Simulation summary

Calculations on largely disordered BePt/amorphous hafnium oxide, with 7 interfacial O atoms per nm² with DFT (r2SCAN) (remark: a learned potential made the glass) yield an electrode work function (WF) after interface cleavage of 5.246 eV. Calculations on crystalline Ru3Pt/amorphous zirconia, with 4.5 interfacial O atoms per nm² with DFT (r2SCAN) (remark: a learned potential made the glass) yield an electrode work function (WF) after interface cleavage of 6.077 eV and a work of separation with slabs frozen at the interface geometry of 1.936 J/m². Calculations on crystalline titanium carbide/amorphous hafnium silicate, with 4.5 interfacial O atoms per nm² with DFT (r2SCAN) (remark: a learned potential made the glass) yield an electrode work function (WF) after interface cleavage of 4.652 eV. With DFT (r2SCAN), we obtain for largely disordered Tl3Sr on amorphous Al2O3 with 2 O/nm² between them (remark: a learned potential made the glass) an electrode work function (WF) after interface cleavage of 3.378 eV and a work of separation with slabs frozen at the interface geometry of 2.189 J/m². Calculations on crystalline HfTa/amorphous hafnium silicate, with 7 interfacial O atoms per nm² with DFT (r2SCAN) (remark: a learned potential made the glass) yield an electrode work function (WF) after interface cleavage of 4.094 eV and a work of separation with slabs frozen at the interface geometry of 2.207 J/m². With DFT (r2SCAN), we obtain for largely disordered CaRu on amorphous Al2O3 with 7 O/nm² between them (remark: a learned potential made the glass) an electrode work function (WF) after interface cleavage of 2.808 eV. Calculations on zirconium/amorphous alumina with DFT (r2SCAN) (remark: a learned potential made the glass) yield an electrode work function (WF) after interface cleavage of 3.417 eV and a work of separation with slabs frozen at the interface geometry of 3.428 J/m². With DFT (r2SCAN), we obtain for crystalline zirconium nitride/amorphous zirconia (remark: a learned potential made the glass) an electrode work function (WF) after interface cleavage of 2.338 eV and a work of separation with slabs frozen at the interface geometry of 2.598 J/m².